Simulation summary

| formula | space group | functional | hole mass (harmonic mean over directions) [m_e] |
|---|---|---|---|
| Cs3 Cu1 P1 Rb2 Sb1 | R3m | revTPSS | 1.140 |